Computed values

Crystal & Space group & Case & Method & Remark & Result \\
\hline
Ag2ZnCl4 & Aem2 & - & GGA-PBEsol & - & effective mass of electrons 0.35 m₀ \\
RhIn₂ & I4/mcm & - & r²SCAN & - & a-axis lattice constant 6.413 Å; lattice parameter c 5.904 Å; mass per unit volume 9.098 g cm⁻³; average nearest-neighbor distance 2.753 Å \\
Cd₆SnSiNF & F4̄3m & - & PET-MAD-S 1.6 (machine-learned potential) & - & E_form 0.1 eV/atom \\
BaSrPdAg₃Ga₄ & I2₁2₁2₁ & - & r²SCAN & - & volume 22 Å3/atom \\
CoNiCuAl₂ & P3m1 & under an applied pressure of 3 GPa & DFT-LDA & - & N(E) within ~0.2 eV of EF 0.552 states/eV per atom \\
Ca₂CrAs₃ & P1̄ & - & MACE-MPA-0 (machine-learned potential) & without LO-TO splitting & highest Γ-point phonon frequency 313 1/cm \\
TaNb₅C₆ & Amm2 & - & PET-OMat-S (machine-learned potential) & - & volume 12 Å3/atom \\
Cs5AuAsP & R-3m & R-3m order with 0% unlike pairs & HSE & - & computed E_gap 1.4 eV \\
Al2PAs & R3m & -0.8% biaxial strain in the (10-10) plane & DSH & - & computed E_gap 2.1 eV \\
zirconium disulfide & - & freestanding sheet & DFT-LDA & - & computed minimum direct band gap 1.583 eV \\
TlNiAlF6 & P312 & - & PBEsol+SOC & - & total magnetic moment per atom 0.2 μ_B/atom \\
Ti5Ir & C2/m & - & PET-OMAD-S (machine-learned potential) & - & E_form -0.4 eV/atom \\